Calculated properties

compound & space group & method & calculated electronic band gap [eV] \\
\hline
MgCdSiSe4 & I-4 & GW (G0W0@r²SCAN) & 3.4 \\
LiAgF6 (lithium silver fluoride) & P-31c & HSE06 hybrid DFT & 3.6 \\
TlAcOF2 & P4/nmm & HSE06 hybrid DFT & 3.3 \\
3R-Lu2CCl2 & - & HSE06 hybrid DFT & 1.7 \\